formula; space group; case; method; isotropic ¹³C hyperfine coupling constant [MHz]; dipolar part of the ¹³C hyperfine interaction, (A∥ − A_iso)/2 [MHz]; spin density integrated over the atom's Voronoi cell [electrons]
4H-silicon carbide; -; Be_Si–Ge_Si, 4H polytype, charge -1, spin 1/2, on the hexagonal site of Si and the hexagonal site of Si, about C1 symmetry, nucleus: C with 1 Be at 1.83 Å, 2 Si at 1.84 Å and 1 Ge at 1.94 Å, 3.11 Å from the atom with the most spin; PBEsol on HSE06 geometries; 18.4; 9.35; 0.092
C (carbon); Fd-3m, cubic; N_C–N_C, charge +1, spin 1/2, about D3d symmetry, nucleus: C with 4 C at 1.53 to 1.54 Å, 3.74 Å from the atom with the most spin, mean of 6 alike; DD-PBE0 on HSE06 geometries; 4.17; 0.69; 0.004